Hf3TaC2N2 (space group Cmmm), on the lattice of Hf3ZrC2N2 by r2SCAN => density of states N(E) averaged over approximately E_F ± 0.2 eV 0.279 states/eV per atom